Calculated properties

bare Mo(110) versus 4H-SiC(0001), with one OH on each top Si atom, initial uptake of MoCl5 after the inhibitor (dimethylamino)trimethylsilane (100 Pa; a full layer wherever it stays), precursor pressure of 10 Pa; transition-state theory on optB88-vdW//r²SCAN+rVV10 (no better than guessing on published processes) (remark: r2SCAN+rVV10 missed its lab check on sticking probabilities; first steps on ideal surfaces, not a film's selectivity; this approach missed its lab check on selectivity; uptake on Mo(110) may be too high; uptake on hydroxylated SiC may be too high); base-10 logarithm of the Mo(110)-to-hydroxylated-SiC uptake rate ratio at 250 °C: 7.3; base-10 logarithm of the Mo(110)-to-hydroxylated-SiC uptake rate ratio at 400 °C: 7.1; base-10 logarithm of the Mo(110)-to-hydroxylated-SiC uptake rate ratio at 550 °C: 6.9